A15 Nb3Si in #223, substitutional germanium impurity at the silicon site, on 1 of 8 sublattice sites by SevenNet-l3i5 (machine-learned potential) => substitution energy 0.31 eV
Sr6RhSb2 in P-62m by r2SCAN+SOC (remark: doubtful: it includes the strain energy of another functional's geometry) => formation energy -0.73 eV per atom